First-principles data

## In2BiSbS2 [Cm]
B1WC results
calculated VBM–CBM gap: 1.4 eV

## Mg₂Cu₃S₄Te [R3m, rhombohedral], -3% [0001] uniaxial strain
DFT (r2SCAN) results
volume: 21 Å³ per atom

## lanthanum tin phosphide (La₄SnP) [P4/mmm, tetragonal]
PET-MAD-S 1.6 (machine-learned potential) results
lowest optical-branch frequency at the BZ center (negative for an imaginary mode): -32.15 1/cm

## tetragonal BaPbO₃
DFT (r2SCAN) results
remark: without LO-TO splitting
ω_max(Γ): 621 1/cm